Computed values

Compound  Space group  Method  Energy relative to the C2 structure [meV/atom]
ordered Mg₀.₅Zn₀.₅O  No. 156  rigid-ion Morse (force field)  -21.01
fluorite-type SiO2  Fm-3m  GGA-PBE  1231